Calculated properties

| Formula | Space group | Case | Theory | Remark | Result |
|---|---|---|---|---|---|
| Be2SnGeAs4 | I-4, #82 | - | DFT-HSE06 | - | E_f -0.3 eV atom⁻¹ |
| Ca4MgSe5 | R-3m, #166 | - | DFT-HSE06 | - | E_f -2.0 eV atom⁻¹ |
| PtGe2 | Fm-3m, #225 | same cell size and shape as PtSn2 | DFT (LDA) | doubtful | mean carrier speed at the Fermi energy 6.938 10⁵ m/s |
| RbKSeS | P3m1, #156 | - | MACE-MPA-0 (machine-learned potential) | - | bulk modulus 15 GPa |
| In5PSb4 | R3m | - | DFT-r2SCAN | - | average volume per atom 33 Å³/atom |
| CoNi3Pd2 | P2/m | - | vdW-DF | - | electronic density of states near the Fermi level (within about 0.2 eV) 1.333 states/eV per atom; near-E_F spin polarization -77.48 %; maximum spin magnetic moment on a single atom 1.828 μ_B |
| Ga4As2BiP | I-4, #82 | - | vdW-DF2 | - | lowest q = 0 optical phonon frequency ν_opt (minus sign if imaginary) 55.03 cm⁻¹ |
| La2GaSe | R-3m, #166 | - | MACE-MPA-0 (machine-learned potential) | - | lowest q = 0 optical phonon frequency ν_opt (minus sign if imaginary) 76.45 cm⁻¹ |
| LiTeF6 | Fm-3m, #225 | - | HSEsol | - | electronic density of states near the Fermi level (within about 0.2 eV) 0.378 states/eV per atom |
| GdNi4In | F-43m, #216 | - | DFT-r2SCAN | - | electronic density of states near the Fermi level (within about 0.2 eV) 0.658 states/eV per atom; near-E_F spin polarization 16.07 %; maximum spin magnetic moment on a single atom 7.053 μ_B |
| AlGa3N2P2 | P3m1, #156 | - | DFT-PBEsol | doubtful: differences from other cells or methods may come from unequal k-meshes, smearings or other settings | lowest q = 0 optical phonon frequency ν_opt (minus sign if imaginary) 69.06 cm⁻¹ |
| LaRhIn5 | P4/mmm, #123 | - | DFT (LDA) | - | electronic density of states near the Fermi level (within about 0.2 eV) 0.335 states/eV per atom |